{"compound": "intermediate in the aqueous cleavage of the Si-O bond of Si(OH)3-OPO(OH)2 (a cluster model of phosphosilicate glass) by H3PO4", "system": "3 further explicit waters, etchant at 1 mol/L, associative path; at this point: adduct", "method": "B3LYP-D4/C-PCM", "Si-O distance (bond to the leaving group) [Å]": 1.684}
{"compound": "second transition state in the aqueous cleavage of the Si-O bond of Si(OSiH3)2(SiH3)-OSiH3 (a cluster model of silicon's native oxide) by acid hydrolysis with H3O⁺", "system": "3 further explicit waters, etchant at 1 mol/L, associative path; at this point: Si-O breaks and H transfer", "method": "B3LYP-D4/C-PCM", "Si-O distance (bond to the leaving group) [Å]": 2.210, "magnitude of the imaginary frequency [cm-1]": 235}
{"compound": "the third transition state in the aqueous cleavage of the Si-O bond of Si(OH)F2-OSiH3 (a cluster model of SiO2) by NH2O⁻", "system": "3 further explicit waters, etchant at 1 mol/L, associative path; at this point: Si-O breaks", "method": "B3LYP-D4/C-PCM", "Si-O distance (bond to the leaving group) [Å]": 2.770, "magnitude of the imaginary frequency [cm-1]": 73}
{"compound": "the transition state of the gas-phase silylation Ir(acac)(cod) + Si2H6 → Ir(SiH3)(cod) + SiH3OC(CH3)(CHC(CH3)(O))", "system": "singlet path, step 2 of 2; acac: acetylacetonate, cod: 1,5-cyclooctadiene", "method": "ωB97X-D3(BJ)", "Si-O distance (bond that the reaction forms) [Å]": 1.75, "Si-O Mayer bond order (bond that the reaction forms)": 0.79}
{"compound": "third transition state for Si–O bond cleavage in Si(OSiH3)3-OSiH3 (SiO2 cluster model) by HF in water", "system": "3 further explicit waters, etchant at 1 mol/L, associative path; at this point: Si-O breaks", "method": "B3LYP-D4/C-PCM", "Si-O distance (bond to the leaving group) [Å]": 2.247, "magnitude of the imaginary frequency [cm-1]": 105}
{"compound": "the first intermediate in the aqueous cleavage of the Si-O bond of Si(CH3)(OH)2-OSiH3 (a cluster model of a low-k organosilicate) by HF", "system": "3 further explicit waters, etchant at 1 mol/L, associative path; at this point: adduct", "method": "B3LYP-D4/C-PCM", "Si-O distance (bond to the leaving group) [Å]": 1.814, "Si-F distance (new bond) [Å]": 1.772, "angle between the new bond and the bond to the leaving group [degrees]": 173}
{"compound": "the second transition state in the aqueous cleavage of the Si-O bond of SiF2-O in the ring SiF2O(SiH2O)2 (a cluster model of strained SiO2) by water (helped by H3PO4)", "system": "3 further explicit waters, etchant at 1 mol/L, associative path; at this point: H transfer", "method": "B3LYP-D4/C-PCM", "Si-O distance (bond to the leaving group) [Å]": 1.777, "magnitude of the imaginary frequency [cm-1]": 547}
{"compound": "third transition state in the aqueous cleavage of the Si-O bond of SiF3-OSi(OH)3 (a cluster model of SiO2) by acid hydrolysis with H3O⁺", "system": "3 further explicit waters, etchant at 1 mol/L, associative path; at this point: H transfer", "method": "B3LYP-D4/C-PCM", "Si-O distance (bond to the leaving group) [Å]": 1.850, "magnitude of the imaginary frequency [cm-1]": 332}
{"compound": "third transition state in the aqueous cleavage of the Si-O bond of SiF3-OSO2OH (a cluster model of SiO2 in sulfuric acid) by H3PO4", "system": "3 further explicit waters, etchant at 1 mol/L, associative path; at this point: Si-O breaks and H transfer", "method": "B3LYP-D4/C-PCM", "Si-O distance (bond to the leaving group) [Å]": 1.935, "magnitude of the imaginary frequency [cm-1]": 418}
{"compound": "TS2 for Si–O cleavage in Si(OSiH3)2(OH)-OSiH3 (SiO2 cluster model) by HF + H3O⁺ in water", "system": "3 further explicit waters, etchant at 1 mol/L, its parts already together, associative path; at this point: H transfer", "method": "B3LYP-D4/C-PCM", "Si-O distance (bond to the leaving group) [Å]": 1.818, "magnitude of the imaginary frequency [cm-1]": 504}
{"compound": "the first transition state in the aqueous cleavage of the Si-O bond of Si(CH(CH3)2)(OH)2-OSiH3 (a cluster model of a low-k film or a silane's monolayer) by OH⁻", "system": "3 further explicit waters, etchant at 1 mol/L, associative path; at this point: Si-O forms", "method": "B3LYP-D4/C-PCM", "Si-O distance (bond to the leaving group) [Å]": 1.690, "magnitude of the imaginary frequency [cm-1]": 172, "Si-O distance (forming bond) [Å]": 2.362, "angle between the forming bond and the bond to the leaving group [degrees]": 174}
{"compound": "TS2 for cleavage of the Si–O bond of the SiO2 model cluster Si(OSiH3)F2-OSiH3 by HF in water", "system": "3 further explicit waters, etchant at 1 mol/L, associative path; at this point: H transfer", "method": "B3LYP-D4/C-PCM", "Si-O distance (bond to the leaving group) [Å]": 1.820, "magnitude of the imaginary frequency [cm-1]": 284}